Compound, Case, Method, Interatomic distance from gold to the carbon atom of the leaving ligand in the reactant [Å], Total Wiberg-Mayer bond index to the leaving ligand, "Σq_Bader over the atoms of the leaving ligand, reactant state [e]", Vertical electronic dissociation energy (unrelaxed fragments) [kJ mol⁻¹]
gas-phase reaction AuMe(C2Me2) → AuMe + butyne, "C2Me2: 2-butyne, butyne: 2-butyne", PBE0-D3(BJ), 2.215, 0.51, 0.13, 142